Compound, System, Functional, Rh-F distance (breaking bond) [Å], Rh-F Mayer bond order (breaking bond), H-Cl distance (breaking bond) [Å], H-Cl Mayer bond order (breaking bond), Rh-Cl distance (forming bond) [Å], Rh-Cl Mayer bond order (forming bond)
TS of the protolysis RhClF5(g) + HCl(g) → RhCl2F4(g) + HF(g), quartet (S = 3/2) route, ωB97X-D3(BJ), 2.67, 0.15, 2.31, 0.05, 2.93, 0.29